Calculated properties

Compound & Space group & Case & Functional & Result \\
\hline
Ca$_2$MgPd$_4$Sb$_3$ & No. 115 & $\mathrm{Cd_{Ca}}$ defect, 1 in 8 & HSE & density of states within about 0.4 eV of the Fermi level 0.383 states/eV per atom \\
Ba$_3$Sr$_3$AgZn$_2$ & No. 157 & neutral $\mathrm{B_{i}}$ defect, 27-atom cell & PBEsol+D3(BJ) & density of states within about 0.4 eV of the Fermi level 1.112 states/eV per atom \\
Mg5Y & R32 & - & revTPSS & density of states within about 0.4 eV of the Fermi level 0.626 states/eV per atom \\
molybdenum diphosphide (MoP$_2$) & No. 36 & - & SG4 & density of states within about 0.4 eV of the Fermi level 0.186 states/eV per atom \\
Hf$_2$TaS$_2$Se$_4$ & No. 156 & neutral $\mathrm{Va_{S}}$ defect (next to 3 Ta), 36-atom cell & rVV10 & density of states within about 0.4 eV of the Fermi level 0.271 states/eV per atom \\
dinickel boride (Ni$_2$B) & No. 139 & - & optB88-vdW & density of states within about 0.4 eV of the Fermi level 0.413 states/eV per atom \\
Y$_3$TaPt$_{12}$ & No. 123 & neutral $\mathrm{Va_{Pt}}$ defect (site 2 of 5), 32-atom cell & HISS & density of states within about 0.4 eV of the Fermi level 0.350 states/eV per atom \\
L12 FePd3 & Pm-3m & Sb substituting for Fe, 25% Sb & LDA (VWN) & density of states within about 0.4 eV of the Fermi level 1.008 states/eV per atom; spin polarisation near the Fermi level -46.87 %; net spin moment of the cell 12.5 μB; largest spin moment on one atom 3.251 μB \\
Sr$_2$MgGa$_3$Al$_4$ & No. 21 & - & BEEF-vdW & density of states within about 0.4 eV of the Fermi level 0.282 states/eV per atom \\
SnGe3Te4 & Amm2 & - & HISS & density of states within about 0.4 eV of the Fermi level 0.159 states/eV per atom \\
MgAl$_{11}$N$_8$As$_4$ & No. 8 & close pair & HSE & density of states within about 0.4 eV of the Fermi level 0.068 states/eV per atom \\
ScHf2Zn9 & C2/m & Cd substituting for Zn (site 2 of 3), 1 in 27 & r²SCAN & density of states within about 0.4 eV of the Fermi level 0.582 states/eV per atom \\
Hf$_3$TaSe$_8$ & No. 164 & neutral $\mathrm{Va_{Se}}$ defect (site 1 of 4), 36-atom cell & rVV10 & density of states within about 0.4 eV of the Fermi level 0.414 states/eV per atom \\
Mo$_{10}$B$_5$C & No. 67 & middle pair & r2SCAN+D3(BJ)-ATM & density of states within about 0.4 eV of the Fermi level 0.517 states/eV per atom \\
Ti2Ta2Co4Al5Ni3 & Cm & - & r²SCAN & density of states within about 0.4 eV of the Fermi level 0.709 states/eV per atom \\
BaCa$_2$La$_3$Ge$_3$Sn$_3$ & No. 5 & - & AM05 & density of states within about 0.4 eV of the Fermi level 0.675 states/eV per atom \\